Computed values

post-perovskite NaZnF3 [Cmcm], neutral Zn-on-Na antisite, 30-atom cell, from the pure elements by GGA-PBEsol -> formation enthalpy 3.92 eV
(001)-oriented Nb$_{4}$Ru$_{5}$Ir surface [No. 2], 12.2 Å thick by r2SCAN-L -> work function Φ 3.99 eV
MgCu2SiS4 [Pmn21], Pb substituting for Cu, 1 in 8 by r²SCAN -> substitution energy 2.54 eV
Y$_{2}$GaTe [No. 166] by r²SCAN -> min. optical phonon freq. at Γ (imag. as negative) 116.6 1/cm
Ag3Cu [P4/nmm] by GGA-PBEsol -> density of electronic states g(E) within roughly 0.2 eV on either side of the Fermi level 0.281 states/eV per atom
BaAu$_{2}$Sn [No. 166], $\mathrm{Cu_{Au}}$, sublattice concentration 1/16 by HSE -> density of electronic states g(E) within roughly 0.4 eV on either side of the Fermi level 0.325 states/eV per atom
(001)-oriented TiSi2-type RuAl$_{2}$ surface, 4.4 Å thick by optB86b-vdW -> work function Φ 4.67 eV
SrSbAsO6 [P312], (11-20) surface, 7.7 Å film by SCAN+rVV10 -> electron affinity (EA) 4.60 eV